First-principles data

compound  symmetry  case  theory  remark  result
CuIn3Sb3  Fmm2  -  mBEEF  -  mean density of states in a window of roughly ±0.2 eV centred on EF 0.483 states/eV per atom
C15b MgLaNi4  -  biaxially strained by +1.5% in the (001) plane  DFT (LDA)  -  mean density of states in a window of roughly ±0.2 eV centred on EF 0.982 states/eV per atom
Fe2AuCo2NiGa2  P-4m2  -  vdW-DF-cx  -  mean density of states in a window of roughly ±0.2 eV centred on EF 0.771 states/eV per atom; spin polarization around the Fermi energy -46.23 %; highest spin moment of any atom 2.698 μB
Ba2NiCuAs2  P-6m2  -  PBEsol+SOC  -  mean density of states in a window of roughly ±0.2 eV centred on EF 0.536 states/eV per atom
HfTi2NiSi4  Pm  -  DFT (r2SCAN)  -  mean density of states in a window of roughly ±0.2 eV centred on EF 0.505 states/eV per atom
HfZrI4Cl2  C2  biaxially strained by +2% in the (001) plane  rev-vdW-DF2  doubtful  mean density of states in a window of roughly ±0.2 eV centred on EF 0.517 states/eV per atom
TaFe4Zn  F-43m  -  hybrid DFT (HSE06)  -  mean density of states in a window of roughly ±0.2 eV centred on EF 0.580 states/eV per atom; spin polarization around the Fermi energy -26.31 %; highest spin moment of any atom 3.004 μB
Ba2In5Al3  P-4m2  biaxially strained by -1.5% in the (001) plane  MGGAC  doubtful  mean density of states in a window of roughly ±0.2 eV centred on EF 0.201 states/eV per atom
Zr2W2N3  C2/m  +1.6% uniaxial strain along [100]  HISS  -  mean density of states in a window of roughly ±0.2 eV centred on EF 0.174 states/eV per atom; strain energy 3.462 meV atom⁻¹; uniaxial stress (tension positive) 5.742 GPa
Ti4CuNi  P4/mmm  under 8 GPa  rVV10  -  mean density of states in a window of roughly ±0.2 eV centred on EF 0.598 states/eV per atom
Cu3CS4  I-42m  -  r²SCAN+D3(BJ)-ATM  doubtful: the average over energy may be far from the value at the Fermi level itself, and can even change the other way  mean density of states in a window of roughly ±0.2 eV centred on EF 0.621 states/eV per atom
Ni2AgCuAl6  P3m1  -  hybrid DFT (HSE06)  -  mean density of states in a window of roughly ±0.2 eV centred on EF 0.157 states/eV per atom
TiCo2PtSi4  Pm  -  DFT-PBEsol  -  mean density of states in a window of roughly ±0.2 eV centred on EF 0.493 states/eV per atom
Ti2MnNi2CoAl2  P-4m2  -  hybrid DFT (HSE06)  -  mean density of states in a window of roughly ±0.2 eV centred on EF 0.346 states/eV per atom
Ir2Pt7  P-31m  -  r²SCAN+SOC  -  mean density of states in a window of roughly ±0.2 eV centred on EF 1.475 states/eV per atom
TiV2Cu  P4mm  fixed TiNb2Cu cell  DFT (LDA)  -  mean density of states in a window of roughly ±0.2 eV centred on EF 1.427 states/eV per atom; mean carrier speed at the Fermi energy 2.013 10⁵ m/s
Ti3Fe2Pd  P4/mmm  -  OFR2  -  mean density of states in a window of roughly ±0.2 eV centred on EF 0.614 states/eV per atom
Sc2FeTl4Sn2  I4/mmm  -  hybrid DFT (HSE06)  doubtful: it relaxed to a cell whose proportions differ from the given one's by over 8%  mean density of states in a window of roughly ±0.2 eV centred on EF 0.345 states/eV per atom; spin polarization around the Fermi energy 11.57 %; highest spin moment of any atom 3.259 μB
AsTe  Fm-3m  -  hybrid DFT (HSE06)  -  mean density of states in a window of roughly ±0.2 eV centred on EF 0.468 states/eV per atom; mean carrier speed at the Fermi energy 16.49 10⁵ m/s
Y4Pt4Ga  C2/m  -  DFT (r2SCAN)  -  mean density of states in a window of roughly ±0.2 eV centred on EF 0.567 states/eV per atom; VRH shear modulus G 28.74 GPa; polycrystalline Young's modulus (Hill) 79.34 GPa; Poisson's ratio (Hill) 0.381; polycrystalline P-wave velocity 3.806 km s⁻¹; transverse acoustic velocity vT in polycrystalline form 1.671 km s⁻¹
3R-NbS2  R3m  +2% uniaxial strain along [11-20]  TASK  doubtful: the average over energy may be far from the value at the Fermi level itself, and can even change the other way  mean density of states in a window of roughly ±0.2 eV centred on EF 0.891 states/eV per atom
TiSiP  P4/nmm  uniaxial strain ∥ [110]: +1.5%, transverse dimensions constant  DFT (r2SCAN)  -  mean density of states in a window of roughly ±0.2 eV centred on EF 0.339 states/eV per atom; strain energy 3.261 meV atom⁻¹; uniaxial stress (tension positive) 4.782 GPa
InGa3N2As2  Cmm2  -  vdW-DF2  -  mean density of states in a window of roughly ±0.2 eV centred on EF 0.164 states/eV per atom
BiInSb2Te6  Imm2  -  EV93  -  mean density of states in a window of roughly ±0.2 eV centred on EF 0.459 states/eV per atom